First-principles data

rhombohedral MnZrO3 in R3c, No. 161 was studied in hybrid DFT (HSE06), where its magnetic moment equals 0.00 μ_B/atom.